formula; space group; functional; result
Mo2CrTe2Se4; Pc; r2SCAN+rVV10; "shortest Mo–Se bond length 2.54 Å; shortest Cr–Te bond length 2.67 Å"
C4H6HgN8; I4_1/a; r2SCAN+rVV10; "shortest C–H bond length 1.09 Å; shortest N–N distance 1.29 Å; shortest C–N bond length 1.33 Å; shortest Hg–N bond length 2.23 Å"
Cr2MnZnF8; C2/m; r2SCAN+U; "shortest Cr–F bond length 1.98 Å; shortest Zn–F bond length 1.98 Å; shortest Mn–F bond length 2.06 Å"
Al2LaCaSi2; P-3m1; r²SCAN; "shortest Al–Si bond length 2.43 Å; shortest Ca–Si bond length 3.23 Å; shortest La–Al bond length 3.30 Å"
HgRbIF2; P2_1/m; r2SCAN+rVV10; "shortest Hg–F bond length 2.13 Å; shortest Hg–I bond length 2.63 Å; shortest Rb–F bond length 2.65 Å"
C3H4BN2Cl3; P-1; r2SCAN+rVV10; "shortest H–N bond length 1.02 Å; shortest C–H bond length 1.07 Å; shortest C–N bond length 1.33 Å; shortest B–N bond length 1.54 Å; shortest B–Cl bond length 1.85 Å"
C26H28CoN4O12; P-1; r2SCAN+rVV10; "shortest H–O bond length 0.98 Å; shortest H–C bond length 1.08 Å; shortest C–O bond length 1.24 Å; shortest N–C bond length 1.32 Å; shortest C–C distance 1.37 Å; shortest N–Co bond length 2.07 Å"
Hf3Ni3As4; I-43d; r²SCAN; "shortest Ni–As bond length 2.39 Å; shortest Hf–Ni bond length 2.63 Å"
TaTiSe4; P2/m; r2SCAN+rVV10; "shortest Ti–Se bond length 2.56 Å; shortest Ta–Se bond length 2.57 Å"
IrRhCaGe2; I-4m2; r²SCAN; "shortest Ir–Ge bond length 2.44 Å; shortest Rh–Ge bond length 2.44 Å; shortest Ca–Ge bond length 3.21 Å"
C13H14N2O2S; P2_1; r2SCAN+rVV10; "shortest C–H bond length 1.08 Å; shortest C–C distance 1.33 Å; shortest C–N bond length 1.33 Å; shortest N–N distance 1.36 Å; shortest O–S bond length 1.45 Å"
InMnCsCl4; P2_1/m; r2SCAN+U+rVV10; "shortest Mn–Cl bond length 2.33 Å; shortest In–Cl bond length 2.91 Å; shortest Cs–Cl bond length 3.40 Å"
Ti2V4Au3C3; C2/c; r²SCAN; "shortest V–C bond length 2.00 Å; shortest Ti–C bond length 2.11 Å; shortest Ti–Au bond length 2.80 Å"
Y11Ni4In9; Cmmm; r²SCAN; "shortest Y–Ni bond length 2.74 Å; shortest Ni–In bond length 2.94 Å; shortest Y–In bond length 3.13 Å"
ZrPoS; P3m1; r2SCAN+rVV10; "shortest Zr–S bond length 2.56 Å; shortest Zr–Po bond length 3.01 Å"
Hf2Zr3Sb3; P63/mcm; r²SCAN; "shortest Hf–Hf distance 2.87 Å; shortest Zr–Sb bond length 2.89 Å"
AgSO3; P2_1/c; r²SCAN; "shortest S–O bond length 1.46 Å; shortest Ag–O bond length 2.40 Å"
PbGe5Br12; C2/m; r2SCAN+rVV10; "shortest Ge–Br bond length 2.81 Å; shortest Pb–Br bond length 3.01 Å"
PuZn2TlCl8; R-3; r2SCAN+U; "shortest Zn–Cl bond length 2.18 Å; shortest Pu–Cl bond length 2.74 Å; shortest Tl–Cl bond length 3.68 Å"
SnAu7Ba2; P-4m2; r²SCAN; "shortest Au–Au distance 2.69 Å; shortest Au–Sn bond length 2.81 Å; shortest Ba–Au bond length 3.43 Å"
Sn4Pt2Mn; R-3m; r²SCAN; "shortest Mn–Pt bond length 2.65 Å; shortest Pt–Sn bond length 2.71 Å"
Ga2Rh3Ca; P6/mmm; r²SCAN; "shortest Rh–Ga bond length 2.49 Å; shortest Ca–Ga bond length 3.23 Å"
Al2CoF9; C2/m; r2SCAN+U; "shortest Al–F bond length 1.78 Å; shortest Co–F bond length 1.89 Å"
Al2RuHf6; P-62m; r²SCAN; "shortest Hf–Ru bond length 2.65 Å; shortest Hf–Al bond length 2.94 Å"